compound  symmetry  system  method  remark  result
Sn3GeSi2N8  R3m  neutral antisite Si on the N sublattice (SiN) (next to 1 Ge), 28-atom simulation cell  optPBE-vdW  doubtful  net spin moment of the cell 0.248 μB; largest spin moment on one atom 0.053 μB
CmPt2  Fd-3m  neutral Cm on the Pt site (CmPt), 24-atom simulation cell  LDA  -  density of states within about 0.4 eV of the Fermi level 0.735 states/eV per atom; spin polarisation near the Fermi level -26.99 %; net spin moment of the cell 61.72 μB; largest spin moment on one atom 6.574 μB
AgBr3(10-10)  R-3m  slab thickness = 12.1 Å  r2SCAN  -  surface energy 0.10 J/m²
Ca3CuRhO6  C2/c  -  vdW-DF2  doubtful: the run may have ended in a false, metastable or unconverged electronic or spin state  largest spin moment on one atom 0.000 μB
TiW  R3  -  MS-B86bl  doubtful: the average over energy may be far from the value at the Fermi level itself, and can even change the other way  density of states within about 0.4 eV of the Fermi level 1.019 states/eV per atom
In2S2Se  -  neutral Se vacancy in a sheet, 35-atom cell  HSE06  -  computed widest gap near the Fermi level 1.505 eV; computed gap between filled and empty levels 0.000 eV
ZrTi6Sb6  P6/mmm  -  PBEsol  without LO-TO splitting  highest zone-center phonon 305 cm⁻¹
2H-tungsten disulphide  -  Zn on the W site (ZnW), sublattice concentration 1/8  HSE06+D3(BJ)  -  computed gap between filled and empty levels 0.000 eV; largest spin moment on one atom 0.345 μB
ZrCoPt2  I4/mmm  -  PBEsol+DMFT  -  largest lasting moment of a d shell in the paramagnet 1.209 μB; largest instantaneous moment of a d shell 1.707 μB; mass enhancement of the quasiparticles 3.197
TaSn2S2Se4  P3m1  -  rev-vdW-DF2  -  density of states within about 0.4 eV of the Fermi level 0.298 states/eV per atom
NiCuSn6  R-3  -  SOGGA11  -  density of states within about 0.4 eV of the Fermi level 0.441 states/eV per atom
BeZnSe2  Pmc21  (010) surface, 13.2 Å film  r2SCAN+D3(BJ)  -  ionization energy 5.88 eV